{"compound": "Li2CaGeO4", "space_group": "I-42m", "method": "r2SCAN+rVV10", "total magnetic moment per atom [μB/atom]": 0.00}
{"compound": "Mg16CdAl12 intermetallic", "space_group": "I-43m, cubic", "method": "DFT (r2SCAN)", "total magnetic moment per atom [μB/atom]": 0.00}
{"compound": "Zn16Nb7SbN24", "space_group": "Pm, monoclinic", "method": "r2SCANh", "total magnetic moment per atom [μB/atom]": 0.00}
{"compound": "Mo11CoSi24", "space_group": "P1", "method": "DFT (r2SCAN)", "total magnetic moment per atom [μB/atom]": 0.00}
{"compound": "Fe5Pd", "space_group": "Cmmm", "method": "DFT (r2SCAN)", "total magnetic moment per atom [μB/atom]": 2.43}
{"compound": "silver sulfide (Ag2S3)", "space_group": "Fdd2, orthorhombic", "method": "r2SCAN+rVV10", "total magnetic moment per atom [μB/atom]": 0.00}
{"compound": "rhenium iron silicide (Re2FeSi)", "space_group": "Imm2, orthorhombic", "method": "DFT (r2SCAN)", "remark": "the magnetic order is undecided", "total magnetic moment per atom [μB/atom]": 0.48}
{"compound": "Sc2TeSe2", "space_group": "Fddd", "method": "hybrid DFT (HSE06)", "total magnetic moment per atom [μB/atom]": 0.00}
{"compound": "Nb3S5", "space_group": "P1", "method": "DFT (r2SCAN)", "total magnetic moment per atom [μB/atom]": 0.00}
{"compound": "LiNiAsO4", "space_group": "Imma, orthorhombic", "method": "hybrid DFT (HSE06)", "total magnetic moment per atom [μB/atom]": 0.00}
{"compound": "Ca14HgZnO16", "space_group": "P4/mmm", "method": "hybrid DFT (HSE06)", "total magnetic moment per atom [μB/atom]": 0.00}
{"compound": "Cs2PtAs2", "space_group": "Cmcm", "method": "DFT (r2SCAN)", "total magnetic moment per atom [μB/atom]": 0.00}
{"compound": "FeSi35C36", "space_group": "P3m1", "method": "DFT (r2SCAN)", "remark": "the magnetic order is undecided", "total magnetic moment per atom [μB/atom]": 0.06}
{"compound": "Ho2O2Se", "space_group": "P-3m1, trigonal", "method": "DFT (r2SCAN)", "remark": "4f moments left out", "total magnetic moment per atom [μB/atom]": 0.00}
{"compound": "BaMg17Zn18Se18S18", "space_group": "P3m1, trigonal", "method": "r2SCANh", "total magnetic moment per atom [μB/atom]": 0.00}
{"compound": "potassium manganese fluoride (K2Mn3F8)", "space_group": "C2/m, monoclinic", "method": "r2SCAN+U", "remark": "the magnetic order is undecided", "total magnetic moment per atom [μB/atom]": 1.15}